B hopping along Si¹⁺-Si³⁺-O at a thick rough Si(001)/SiO2 interface, model C (entry 20: Si-Si 2.29 Å, Si-O-Si 135°) | PET-MAD (a learned potential) | energy difference for the hop (final minus initial): -0.450 eV
Si diffusion step along Si⁰–Si³⁺–O in SiO2/Si(110) interface model A (entry 7, d(Si–Si) = 2.34 Å, ∠Si–O–Si = 131°) | r2SCAN (VASP, on a learned potential's structure) | energy difference for the hop (final minus initial): 0.260 eV